Computed values

Compound	Case	Theory	Remark	Binding energy (positive if bound) relative to a free SH radical (charge 0 before and after) [eV]	Binding energy (positive if bound) relative to a free SH radical (Fermi level at the VBM of Si0.5Ge0.5) [eV]	Binding energy (positive if bound) relative to a free SH radical (Fermi level at mid-gap of Si0.5Ge0.5) [eV]	Binding energy (positive if bound) relative to a free SH radical (Fermi level at the CBM of Si0.5Ge0.5) [eV]
Si dangling bond (backed by two Si and one Ge) with added SH near the interface of SiO2 on Si0.5Ge0.5(001) strained to Si	0.8 Å into the Si0.5Ge0.5 from interface 2	HSE06	one site in one model; the site was built around H, so may be tight; a lower structure may be missing; its depth differs with its charge; not checked against measurements	2.34	2.34	2.34	2.02